Q: What does r²SCAN+rVV10 give for Y2DyK3Se6 (space group C2/m)?
A: The effective electron mass in the a direction is 0.47 m_0, the me*[010] is 0.47 m_0 and the effective mass of electrons along the ab-plane normal is 0.73 m_0.

Task: estimate the r²SCAN result for Mg2B2O5 (space group P21/c).
Answer: me*[010] 0.40 m_0, electron effective mass in a direction tilted 34 degrees from the a axis 0.51 m_0 and conduction-band effective mass at 34° from the normal to the (001) plane 0.60 m_0